DFT results

compound & system & theory & remark & result \\
\hline
amorphous In-Ga oxide (In:Ga = 2:1) & In atom (bonded to 6 O; 3.26 Å from the defect) at interstitial H (charge -1; as a hydroxyl; nearest metals In at 2.5 Å, Ga at 2.5 Å, In at 2.6 Å, In at 2.6 Å and In at 2.9 Å) & r²SCAN & not checked against measurements; a learned potential made the glass; it may ionize in a larger cell; metals trap two of the electrons, and in HSE06 such forms are almost never as stable as charge +1; includes a lasting rearrangement of the glass; without the cell's charged background, about 0.2 eV higher per unit of positive charge; with the core hole its sign may differ & ΔE$_{B}$(In 1s, initial state) with respect to the pristine-film In average 0.00 eV; initial-state ΔBE(In 1s) vs. the same atom without the defect 0.04 eV \\
heavily doped GaAs (F-43m) with 3.7% substitution of Ga by Zn ([Zn] = 8.1×10²⁰ cm⁻³) & without spin-orbit coupling, periodic arrangement of neutral dopant atoms, undoped bulk r2SCAN cell dimensions & r²SCAN & not checked against measurements & band velocity at the Fermi surface normalized to the undoped band's (corrected for the dopant array's band folding) 0.99; spectral weight retained by the unfolded band at E$_{F}$ 95 %; proportion of the band's wavefunction weight on Zn sites at E = E$_{F}$ 2.8 %; host band weight on the substitution site before doping (at the Fermi surface) 1.0 % \\
Co/Si-terminated CoSi(100) with adsorbed CH$_{3}$CH$_{2}$CH$_{2}$C & - & rev-vdW-DF2 & this method missed its lab check & ΔE$_{form}$ (ref. CH$_{4}$(g) and H$_{2}$(g)) 2.77 eV \\
clean Si(001)-(2×1) with one P atom in the nearest equivalent top-layer site not bonded to the reaction site & reaction AsH3(g) → AsH2* + H* (dissociative adsorption) at the two atoms of one dimer (bare Si and bare Si), 2.36 nm² slab cell & transition-state theory on RPBE//r2SCAN+rVV10 & r2SCAN+rVV10 missed its lab check on barriers; the adsorbed state is at another site & log10 of the rate constant in s⁻¹ from the adsorbed state at 400 °C 8.7; log10 of the rate constant in s⁻¹ from the adsorbed state at 600 °C 9.6; log10 of the rate constant in s⁻¹ from the adsorbed state at 800 °C 10.2; log10 of the rate constant in s⁻¹ from the adsorbed state at 1000 °C 10.6 \\
bare Rh(111) slab & surface Rh atom (bonded to 9 Rh, and to Nb of the adsorbate; 0.1 Å above the adsorbate-free surface's top heavy atom) beside reacted NbCl5 (split into Cl4Nb (on Rh) and Cl (on Rh)), coverage 1.01 × 10¹⁴ cm⁻² & r2SCAN ΔSCF on r2SCAN+rVV10 geometries & its lab check passed, but had no case like this; other products may be lower & Rh 3d5/2 core-level binding energy relative to E$_{F}$ (calibrated against one experimental peak) 307.36 eV; rhodium 3d5/2 core-electron binding energy shift (ΔCEBE) from the same level in the substrate 0.14 eV; initial-state component of the Rh 3d5/2 binding energy shift with respect to the substrate line -0.23 eV; ΔBE_final(Rh 3d5/2) vs. substrate peak 0.37 eV \\
gas-phase dissociative electron attachment e⁻ + Fe(CO)3(CNMe) → Fe(CO)3⁻ + CNMe & CNMe: methyl isocyanide & B2GP-PLYP-D3(BJ)//ωB97X-D3(BJ) & not checked against measurements; a ground state's spin is unsure; spin-contaminated & thermochemical onset at 0 K -0.03 eV \\
HBr adsorbed on F-terminated Si(100)-(2×1) with one F per dimer atom & adsorbed without dissociation, 0.85/nm² & r2SCAN+rVV10 & - & deformation energy of the surface 0.04 eV; adsorbate deformation energy 0.00 eV; interaction energy of the deformed adsorbate and surface -0.26 eV; non-local van der Waals contribution to the adsorption energy -0.12 eV; zero-point vibrational energy difference upon adsorption 0.03 eV; ω$_{max}$ of the adsorbate (harmonic) 2626 1/cm \\
bare β-Ga2O3(010) & surface O atom (bonded to 2 Ga, and to Hf of the adsorbate; 0.1 Å above the adsorbate-free surface's top heavy atom) beside the adsorbed product of the step HfCl4 → HfCl3* + Cl*, coverage 0.73 per nm² & r2SCAN ΔSCF on r2SCAN+rVV10 geometries & its lab check passed, but had no case like this; the surface is metastable, as it has a lower form; the product may have lower forms & E$_{B}$(O 1s) (adsorbate-free surface E$_{vac}$ = 0, calibrated to one experimental line) 537.24 eV; oxygen 1s core-electron binding energy shift (ΔCEBE) from the same level in the substrate 0.90 eV; initial-state component of the O 1s binding energy shift with respect to the substrate line 1.11 eV; ΔBE_final(O 1s) vs. substrate peak -0.21 eV \\
bare monoclinic HfO2(-111) & band of the symmetric Si-C stretch of CH3 bonded to Si (one mode per cell) at the reacting site after the step SiMe3(NMe2) → SiMe3* + NMe2*, 1.3 nm² cell & r2SCAN+rVV10 & such values missed their lab check in r2SCAN+rVV10; the product may have lower forms & harmonic vibrational wavenumber ν̃ 623 1/cm; harmonic band position after H → D exchange 550 1/cm \\
4H-SiC & $\mathrm{Ta_{Si}}$ defect, 4H, Si(k) site, q = +1, defect concentration 1×10²⁰ cm⁻³, free-carrier scattering neglected, directionally averaged & r2SCAN + T-matrix and Boltzmann transport & this method missed its lab check on dopants that give free carriers & lattice thermal conductivity at 300 K with defect scattering from the mass difference only 143 W m-1 K-1 \\
fluorine-terminated bixbyite-type In$_{2}$O$_{3}$(111) with a F surface density of 3.4 nm⁻² & reaction In* + 3 F* + 2 PMe3(g) → In vacancy + InF3(PMe3)2(g) at a top In atom (originally bonded to 3 O and 3 F), lateral cell area of 1.78 nm² & r2SCAN+rVV10 & not checked against measurements & net reaction energy per atom removed 3.79 eV \\
outward hopping of atomic H at the Pd(111) facet & 1.7 H/nm², most stable site at depth 2.15–4.3 Å → most stable subsurface site at depth ≤ 2.15 Å, no tunneling correction & rev-vdW-DF2 + harmonic transition-state theory & - & log₁₀(k/s⁻¹) at 200 °C 9.4; log₁₀(k/s⁻¹) at 300 °C 9.9; log₁₀(k/s⁻¹) at 400 °C 10.2 \\